DFT results

Formula	Case	Functional	Remark	Initial-state C 1s BE shift vs. pristine bulk (one atom at 2.0 Å from the defect center, lower-valued of 2 distinct environments there) [eV]	C 1s BE(defective) − BE(pristine), initial state only, 3-atom mean for the higher-valued of 2 kinds of site at 2.0 Å from the defect centre [eV]
4H-SiC	Os on the Si site, polytype 4H, defect charge 0, Si position with 4-fold C coordination at 1.89-1.90 Å	r2SCAN meta-GGA	such values missed their lab check	0.20	0.36